Computed values

Formula & Case & Functional & Remark & Binding energy to the surface (negative if bound) [eV] \\
\hline
H$_{2}$O/m-HfO$_{2}$(001) (clean surface) & molecularly adsorbed at 0.95 per nm² & RPA@PBEsol//r2SCAN+rVV10 & not checked against measurements; the surface is metastable, as it has a lower form; at best metastable, as a reacted form is lower in r2SCAN+rVV10 & -1.45 \\